First-principles data

LDA run on Sc2TiZn3 in P4/mmm, #123 finished: DOS near EF (about ±0.2 eV) = 1.019 states/eV per atom
LDA run on Ca4Al2N in I41/amd, (110) surface, 8.5 Å film finished: DOS near EF (about ±0.2 eV) = 0.462 states/eV per atom
HISS run on Zr2Co2Al(010) surface in Immm, #71, 10.4 Å thick film finished: DOS near EF (about ±0.2 eV) = 0.434 states/eV per atom
HSE06 run on Au4Al3(110) surface in I4/mmm, #139, 4.9 Å thick film finished: DOS near EF (about ±0.2 eV) = 0.279 states/eV per atom
LDA run on YbRu2Ge2 in I4/mmm, (100) surface, 4.2 Å film finished: DOS near EF (about ±0.2 eV) = 1.048 states/eV per atom
SOGGA run on MgPd3P in P2_1/m, #11 finished: DOS near EF (about ±0.2 eV) = 0.430 states/eV per atom
BEEF-vdW run on La3IrAu in Cmcm, #63 finished: DOS near EF (about ±0.2 eV) = 0.922 states/eV per atom
r2SCAN+SOC run on SrScPt2Ga2 in P-3m1, #164 finished: DOS near EF (about ±0.2 eV) = 0.494 states/eV per atom